Computed values

Li2AgP [P63/mmc], (0001) surface, 11.5 Å film / r²SCAN / ionization energy 2.06 eV